Calculated properties

Compound  Space group  Method  Remark  Hole mass (harmonic mean over directions) [m_e]
rhombohedral InAl<sub>3</sub>AsSb<sub>3</sub>  R3m  r2SCAN meta-GGA  -  0.189
orthorhombic RbKCsTiOF<sub>5</sub>  Imm2  GGA-PBEsol  doubtful  1.550